Task: estimate the Boltzmann equation in r2SCAN+rVV10 result for zinc indium telluride (Zn5In2Te8) (C2) (temperature: 300).
Answer: average κL at 300 K (BTE, r2SCAN) 4.58 W/(m·K), lattice thermal conductivity along the least conductive direction at 300 K (BTE, r2SCAN) 3.35 W/(m·K), highest-to-lowest directional ratio of lattice thermal conductivity κl at 300 K obtained by solving the BTE with r2SCAN force constants 1.60, mean ratio of phonon line width to phonon frequency at 300 K (DFT-BTE, r2SCAN) 1.01 % and r2SCAN BTE coherent share of κ_lat at 300 K 2.35 %

Q: What does HSE06 give for AsCuGeS (R3m)?
A: The calculated direct band gap is 0.39 eV and the calculated band gap including spin-orbit coupling is 0.39 eV.